Simulation summary

ZrPtSi [Pnma], electrons | r2SCAN with spin–orbit coupling (remark: The undoped crystal's own electrons and holes change the coefficient by 10 μV/K or more up to 10²⁰ per cm³ at 300 K, up to 10²⁰ at 600 K and up to 10²¹ at 900 K, and the second set's often at heavier doping and lower temperature too. Those values hang on the overlap, and on giving electrons and holes the same relaxation time. HSE06 gives these bands no gap) | thermopower S with 1e+18 carriers/cm³ at 600 K: -12 uV/K | thermopower S with 1e+19 carriers/cm³ at 600 K: -13 uV/K | thermopower S with 1e+20 carriers/cm³ at 600 K: -23 uV/K | thermopower S with 1e+21 carriers/cm³ at 600 K: -54 uV/K
Be5Hf [P6/mmm], p-type conduction | r2SCAN with spin–orbit coupling (remark: The undoped crystal's own electrons and holes change the coefficient by 10 μV/K or more up to 10²¹ per cm³ at 300 K, up to 10²¹ at 600 K and up to 10²¹ at 900 K, and the second set's often at heavier doping and lower temperature too. Those values hang on the overlap, and on giving electrons and holes the same relaxation time. HSE06 gives these bands no gap) | thermopower S with 1e+18 carriers/cm³ at 600 K: 16 uV/K | thermopower S with 1e+19 carriers/cm³ at 600 K: 16 uV/K | thermopower S with 1e+20 carriers/cm³ at 600 K: 16 uV/K | thermopower S with 1e+21 carriers/cm³ at 600 K: 17 uV/K
OsSiZr [Pnma], p-type conduction | HSE06 with spin–orbit coupling | thermopower S with 1e+18 carriers/cm³ at 600 K: 28 uV/K | thermopower S with 1e+19 carriers/cm³ at 600 K: 43 uV/K | thermopower S with 1e+20 carriers/cm³ at 600 K: 104 uV/K | thermopower S with 1e+21 carriers/cm³ at 600 K: 98 uV/K
O6Sr2WZn [I4/m], conduction-band electrons | HSE06 with spin–orbit coupling | thermopower S with 1e+18 carriers/cm³ at 600 K: -784 uV/K | thermopower S with 1e+19 carriers/cm³ at 600 K: -586 uV/K | thermopower S with 1e+20 carriers/cm³ at 600 K: -389 uV/K | thermopower S with 1e+21 carriers/cm³ at 600 K: -198 uV/K
rocksalt AsTb, conduction-band electrons | r2SCAN with spin–orbit coupling (remark: The undoped crystal's own electrons and holes change the coefficient by 10 μV/K or more up to 10²⁰ per cm³ at 300 K, up to 10²¹ at 600 K and up to 10²¹ at 900 K, and the second set's often at heavier doping and lower temperature too. Those values hang on the overlap, and on giving electrons and holes the same relaxation time. r2SCAN can close a real gap. In the DFT code and without spin-orbit coupling, HSE06 gives these bands no gap) | thermopower S with 1e+18 carriers/cm³ at 600 K: -14 uV/K | thermopower S with 1e+19 carriers/cm³ at 600 K: -14 uV/K | thermopower S with 1e+20 carriers/cm³ at 600 K: -16 uV/K | thermopower S with 1e+21 carriers/cm³ at 600 K: -25 uV/K
Ag2AsCuSe4 [I-4], p-type conduction | r2SCAN with spin–orbit coupling (remark: The undoped crystal's own electrons and holes change the coefficient by 10 μV/K or more up to 10¹⁹ per cm³ at 300 K, up to 10²⁰ at 600 K and up to 10²⁰ at 900 K, and the second set's often at heavier doping and lower temperature too. Those values, of which some even have their sign reversed, hang on the gap, and on giving electrons and holes the same relaxation time. r2SCAN can close a real gap. HSE06 gives these bands a gap of 0.41 eV) | thermopower S with 1e+18 carriers/cm³ at 600 K: -20 uV/K | thermopower S with 1e+19 carriers/cm³ at 600 K: 17 uV/K | thermopower S with 1e+20 carriers/cm³ at 600 K: 184 uV/K | thermopower S with 1e+21 carriers/cm³ at 600 K: 108 uV/K
Ni2In-type F2Sr, conduction-band electrons | r2SCAN with spin–orbit coupling | thermopower S with 1e+18 carriers/cm³ at 600 K: -503 uV/K | thermopower S with 1e+19 carriers/cm³ at 600 K: -308 uV/K | thermopower S with 1e+20 carriers/cm³ at 600 K: -131 uV/K
Ho(OH)3 [P63/m], electrons | r2SCAN with spin–orbit coupling | thermopower S with 1e+18 carriers/cm³ at 600 K: -512 uV/K | thermopower S with 1e+19 carriers/cm³ at 600 K: -316 uV/K | thermopower S with 1e+20 carriers/cm³ at 600 K: -139 uV/K | thermopower S with 1e+21 carriers/cm³ at 600 K: -37 uV/K